TiO2 (anatase), +2% biaxially strained (112) film, C2/c structure, axes as in the parent anatase cell, a ≤ b, single-domain fixed-strain response at 0 K by r²SCAN+rVV10 with PBEsol's Born charges and ε∞ (remark: this method missed its lab check) => large-signal out-of-plane permittivity over ±1 MV/cm 48.2, electric-field-induced polarisation normal to the film plane at 1 MV/cm 4.18 μC/cm2, energy density ∫E dP on charging to 1 MV/cm along the surface normal 2.08 J/cm³
rutile cell of 16 TiO2 formula units with 2 Ti replaced with Al and 1 O atom removed, most stable configuration found, (001)-oriented film, -1% in-plane biaxial strain, Cm symmetry, axes of the ideal rutile cell, a ≤ b, monodomain, fixed strain, 0 K by DFT (PBEsol) (remark: the same calculation in r2SCAN+rVV10 missed its lab check; the rutile cell can't hold a distortion that may lower it; functionals disagree on whether it's polar; seems to include a switch that may be irreversible; the cell is polar, so this may be a frozen ferroelectric's response; undoped rutile TiO2 comes out much too soft) => large-signal out-of-plane permittivity over ±1 MV/cm 259, induced out-of-plane polarisation at a field of 1 MV/cm, in the stiffer sense 15.63 μC/cm2, out-of-plane energy storage density at 1 MV/cm (stiffer polarity) 5.79 J/cm³
perovskite-phase SrTiO3 with 1 scandium and 1 tantalum co-substituted for titanium in every 4 formula units, minimum-energy configuration among those sampled, fully optimized, P1 symmetry, a ≤ b ≤ c in pseudocubic notation, monodomain, clamped-cell response at 0 K by r²SCAN+rVV10 with PBEsol's Born charges and ε∞ (remark: this method missed its lab check; functionals disagree on how polar it is; seems to include a switch that may be irreversible; the cell is polar, so this may be a frozen ferroelectric's response; its symmetry isn't settled; omits the quantum motion that keeps real SrTiO3 non-polar) => a-axis large-signal dielectric constant κ for a ±1 MV/cm field swing 161, change in a-axis polarization from 0 to 1 MV/cm for the field polarity with the smaller response 5.67 μC/cm2, energy storage density (ESD) at 1 MV/cm in the stiffer of the ±a directions 2.57 J/cm³, dielectric polarisation induced along a by a 1 MV cm⁻¹ field in the higher-permittivity sense 22.71 μC/cm2, dielectric energy density under 1 MV/cm applied in the more polarizable sense along a 2.76 J/cm³